DFT results

FeCoB(010) surface (Ima2, #46), 7.5 Å thick; DFT (PBEsol); density of states within about 0.2 eV of the Fermi level: 0.849 states/eV per atom; spin polarisation near the Fermi level: -43.99 %; largest spin moment on one atom: 2.588 μB
TiS(11$\bar{2}$0) surface (P$\bar{6}$m2, #187), 8.2 Å thick; DFT (LDA); density of states within about 0.2 eV of the Fermi level: 0.924 states/eV per atom